DFT results

Within vdW-DF-C09, TaNb (space group P2₁/m, monoclinic) (remark: doubtful: it includes the strain energy of another functional's geometry) is found to have a formation energy of 0.0 eV per atom.
a GeSc₂Se₂Te₂(100) slab (space group Imm2, orthorhombic) (8.4 Å film) was studied in HSEsol, where its calculated band gap equals 1.0 eV.
Within WC, an In₂GaP₃(100) slab (space group I4̄m2, tetragonal) (6.1 Å film) is found to have an ionization potential of 5.1 eV.
When SiO2 (amorphous) is measured, the ionisation energy is 9.4 eV. The (100) surface of stishovite (SiO2) (space group P42/mnm) (6.3 Å film) was studied in HSEsol, where its ionization potential equals 10.1 eV.
A neutral Al-on-vanadium antisite (Al_{V}) in V₂AlO₄ (space group I4₁/amd, tetragonal) (28-atom cell, from the pure elements) was studied in PBEsol (remark: doubtful: it includes the strain energy of another functional's geometry), where its formation energy equals -1.3 eV.
Within r2SCAN+rVV10, an alpha-quartz germanium oxide(0001) slab (space group P3₁21, trigonal) (9.6 Å film) (remark: doubtful: it includes the strain energy of another functional's geometry) is found to have a surface energy of 0.7 J/m².
A neutral Cd vacancy defect (Vac_{Cd}) in spinel cadmium indium oxide (space group Fd3̄m, cubic) (28-atom cell, from the pure elements) was studied in PW91 (remark: doubtful: it includes the strain energy of another functional's geometry), where its formation energy equals 5.6 eV.
Within PBEsol, a GaAl₂P₃(010) slab (space group Imm2, orthorhombic) (17.4 Å film) is found to have a calculated band gap of 1.0 eV.